DFT results

MoSi2 (molybdenum disilicide) (space group I4/mmm, #139), H at a vacancy trap on the Mo sublattice | RPBE on rescaled r²SCAN geometries (remark: not checked against measurements) | log10 of the vacancies per host atom needed to trap half of the H (100 °C) -8.7 | log10 of the vacancies per host atom needed to trap half of the H (400 °C) -5.1 | log10 of the vacancies per host atom needed to trap half of the H (800 °C) -3.5